First-principles data

compound  space group  method  formation energy referenced to the F4̄3m phases of ZnS and ZnSe [meV per atom]
ordered ZnSe₀.₂₅S₀.₇₅  P4̄3m, no. 215  PET-OMat-S (machine-learned potential)  7.930
ordered ZnSe₀.₅S₀.₅  P4̄m2, no. 115  rSCAN  10.38